[PBEsol] YAgO2 [No. 194], -1% biaxial strain parallel to (11-20): cell parameter a = 3.470 Å, unit-cell edge length c = 12.12 Å, mass per unit volume = 5.955 g/cm³, mean NN distance = 2.074 Å, distance from yttrium to the closest atom in its first coordination shell = 2.245 Å, longest center-to-vertex distance in the Y coordination polyhedron = 2.258 Å